First-principles data

Co2Ni3CuAl6 (Cm); EAM (force field); lowest optical phonon frequency at Γ (imaginary shown as negative): 63.46 cm⁻¹